crystal  case  functional  remark  mean initial-state O 1s core-level shift (CLS) in binding energy vs. the same atoms without the defect [eV]
low-density a-InGaZnO$_{4}$ model with ρ = 5.53 g·cm⁻³  11 non-hydroxyl O atoms (those within 4 Å of the defect) at interstitial H (charge +1; as a hydroxyl; nearest metals Ga at 2.3 Å, Zn at 2.3 Å, Zn at 2.7 Å, Ga at 2.8 Å and In at 3.0 Å)  r²SCAN  not checked against measurements; a learned potential made the glass; without the cell's charged background, about 0.2 eV higher per unit of positive charge  0.35